Calculations on the yttrium indium nitride Y₃InN (Pm-3m, no. 221) with a learned potential, on slabs that it relaxed and DFT didn't yield a mean surface energy γ of the equilibrium morphology (slabs relaxed by ML force field, not by DFT) of 1.47 J m⁻², an area fraction of the dominant facet family in the Wulff shape (MLIP-relaxed slabs, no DFT relaxation) of 53 %, a flatness of the Wulff polyhedron based on surface slabs relaxed only with a machine-learned force field of 1, a Wulff shape elongation (MLIP-relaxed slabs, no DFT relaxation) of 1 and an equilibrium morphology sphericity (slabs optimised by ML potential, not by DFT) of 0.94.